Simulation summary

We ran r2SCAN on Nb6AuIn in P4/mmm and found that its E_f is -0.09 eV atom⁻¹.
When the (001) facet of PtRh2Re in P4/mmm, No. 123 is calculated with r2SCAN, the O adsorption energy (r2SCAN) is 0.36 eV, the r2SCAN E_ad(CO) is -2.15 eV and the ΔE(O*) − ΔE(CO*) computed with r2SCAN is 2.518 eV.
We ran r2SCAN on LiSi3P3 in Pbam and found that its hydrogenic donor ionization energy E_D is 74.9 meV, its orbit radius of a donor electron in the hydrogenic model is 7.0 Å and its ε_static (point-charge screening) is 12.4.
When a selenium-for-germanium substitution (Se_Ge) in Ge3F8 in P21/c, No. 14 is calculated with the study of a defect in HSE06 (with r2SCAN+rVV10's lattice and size correction), the depth of the defect donor level from the conduction band edge (HSE06 hybrid functional) is 3.79 eV, the defect acceptor ionization energy E_A − E_V calculated with HSE06 is 2.94 eV and the deepest defect level from the nearest band edge (HSE06) is 2.94 eV.
We ran RPBE on the (100) facet of cubic ZrN and found that its nitrogen adsorption energy calculated with the RPBE functional is 0.84 eV.
We ran r2SCAN on Bi7FeAl8B16O48 in C2, No. 5 and found that its cell volume per atom is 13.6 Å^3/atom.
When Sc2GeTe in R-3m, No. 166 is calculated with r2SCAN+rVV10, the cell volume per atom is 23.1 Å^3/atom.
We ran r2SCAN on FeCo2Al8 in Immm and found that its density is 4.33 g/cm³, its formation energy ΔE_cp relative to the most competing phases is 61 meV per atom, its cohesive energy is 4.18 eV atom⁻¹ and its electronic DOS g(E_F) is 0.19 per eV per atom.
When tetragonal BaO2 in I4/mmm is calculated with r2SCAN+rVV10, the electron effective mass for density of states calculations is 0.65 mₑ, the hole density-of-states effective mass is 6.07 mₑ, the closest approach in energy of the next band to the lowest conduction band in the vicinity of the CBM is 1.70 eV, the electron effective mass in the lightest direction is 0.43 mₑ, the maximum directional electron effective mass is 1.54 mₑ and the absolute CBM offset between spin channels is 0.00 eV.
When Sn2HgGd in P4/mmm, No. 123 is calculated with r2SCAN, the density is 9.87 g/cm³, the formation energy ΔE_cp relative to the most competing phases is 15 meV per atom, the cohesive energy is 3.20 eV atom⁻¹ and the electronic DOS g(E_F) is 0.43 per eV per atom.
When Sr7Ag8Cr(AsO4)8 in P1 is calculated with HSE06, the E_f is -1.65 eV atom⁻¹.
We ran r2SCAN on the (101) facet of MgAg2GeTe4 in I-4, No. 82 (remark: may be polar) and found that its E_surf is 0.33 J/m².